First-principles data

- ScAuGe (space group P63mc), electrons: HSE06+SOC thermopower S with 1e+18 carriers/cm³ at 300 K -11 uV/K, thermopower S with 1e+19 carriers/cm³ at 300 K -12 uV/K, thermopower S with 1e+20 carriers/cm³ at 300 K -20 uV/K, thermopower S with 1e+21 carriers/cm³ at 300 K -40 uV/K
- MgGaAlTe4 (space group I-4), p-type conduction: HSE06+SOC thermopower S with 1e+18 carriers/cm³ at 300 K 506 uV/K, thermopower S with 1e+19 carriers/cm³ at 300 K 315 uV/K, thermopower S with 1e+20 carriers/cm³ at 300 K 150 uV/K, thermopower S with 1e+21 carriers/cm³ at 300 K 46 uV/K